First-principles data

We ran DFT-PBEsol on orthorhombic TiCs<sub>2</sub>Se<sub>3</sub> (space group Cmcm, No. 63) (fixed Cs<sub>2</sub>ZrSe<sub>3</sub> cell) and found that its lowest zone-center optical phonon frequency (negative if imaginary) is 22.78 cm^-1.

When tetragonal Al<sub>5</sub>AsSb<sub>4</sub> (space group I-4, No. 82) (at p = 1 GPa) is calculated with DFT-PBEsol, the lowest zone-center optical phonon frequency (negative if imaginary) is 77.83 cm^-1, the mean phonon thermal conductivity κ<sub>ph</sub> at a temperature of 300 K is 27.32 W/(m·K), the lattice thermal conductivity κ<sub>⊥</sub> (normal to c) at room temperature is 27.66 W/(m·K), the c-axis lattice thermal conductivity at room temperature is 26.65 W/(m·K) and the directionally averaged lattice thermal conductivity at room temperature without isotope scattering is 27.72 W/(m·K).

When PdPtH6 (space group R-3) (+0.8% biaxial strain in the (10-10) plane) is calculated with DFT-r2SCAN, the lowest zone-center optical phonon frequency (negative if imaginary) is 127.0 cm^-1.

We ran GFN1-xTB (tight binding) on rhombohedral Ga<sub>5</sub>P<sub>4</sub>As (space group R3m, No. 160) and found that its lowest zone-center optical phonon frequency (negative if imaginary) is 44.82 cm^-1.

When cubic CuNiTe (space group F-43m, No. 216) is calculated with HISS+SOC, the lowest zone-center optical phonon frequency (negative if imaginary) is 121.4 cm^-1.

When CsTlPb2Cl6 (space group R3) is calculated with DFT-PBEsol, the lowest zone-center optical phonon frequency (negative if imaginary) is 34.31 cm^-1, the one-third of the trace of the high-frequency dielectric tensor is 4.016 and the long-wavelength refractive index n<sub>∞</sub> averaged over polarisation directions is 2.004.

We ran DFT-PBEsol on RbLiZnF6 (space group P312) (+1.5% uniaxial strain along [0001], other dimensions held) and found that its lowest zone-center optical phonon frequency (negative if imaginary) is 63.44 cm^-1.

We ran DFT-PBEsol on tetragonal Zn<sub>2</sub>MnBa<sub>2</sub>As<sub>2</sub>O<sub>2</sub> (space group I4/mmm, No. 139) (+1% (001) biaxial strain, out-of-plane dimension fixed) and found that its lowest zone-center optical phonon frequency (negative if imaginary) is 57.02 cm^-1.